We ran HSE06 (partly with r2SCAN force constants) + T-matrix and Boltzmann transport on substitutional Bi on the C site in 4H-SiC (4H, hex. C site, net charge +1, 1E+20 defects/cc, excl. free-carrier scattering, orientation avg.) (remark: the same calculation in r2SCAN missed its lab check on dopants that give free carriers; the defect's scattering is probably a little low; from a small supercell, whose images affect the defect strongly) and found that its lattice thermal conductivity at 300 K (free paths limited by boundaries to 20 nm) is 24.5 W/(m K), its lattice thermal conductivity at 300 K (free paths limited by boundaries to 100 nm) is 50.9 W/(m K) and its lattice thermal conductivity at 300 K (free paths limited by boundaries to 1000 nm) is 78.1 W/(m K).